BaLaI5 (space group C2/c)
functional: r²SCAN
lattice constant a: 6.465 Å
lattice constant b: 22.36 Å
lattice constant c: 7.973 Å
density: 5.260 g/cm³
mean distance to the nearest neighbour: 3.345 Å
β of the conventional cell: 93.80 °

W3VSe4Te4 (space group Pmm2)
functional: r²SCAN+rVV10
lattice constant a: 3.429 Å
lattice constant b: 13.64 Å
lattice constant c: 5.948 Å
density: 8.525 g/cm³
mean distance to the nearest neighbour: 2.582 Å

wurtzite MgTe, at 3 GPa
functional: r²SCAN
lattice constant a: 4.469 Å
lattice constant c: 7.284 Å
density: 4.005 g/cm³
mean distance to the nearest neighbour: 2.733 Å
shortest distance from Te to its first shell of neighbours: 2.733 Å
longest distance from Te to its first shell of neighbours: 2.739 Å
measured: MgTe (wurtzite, P63mc) at ambient pressure: a = 4.52, c = 7.33 Å, density = 3.85 g/cm³

CuAl2-type AgIn2, -3% biaxial strain in the (001) plane
functional: r²SCAN
remark: doubtful: the k-mesh, or the interpolation on it, may be too coarse
lattice constant a: 6.647 Å
lattice constant c: 5.929 Å
shortest distance from Ag to its first shell of neighbours: 2.910 Å
longest distance from Ag to its first shell of neighbours: 2.964 Å
strain normal to the (001) plane: 3.373 %
measured: unstrained AgIn2 (γ, CuAl2 type (C16), I4/mcm): a = 6.87, c = 5.6 Å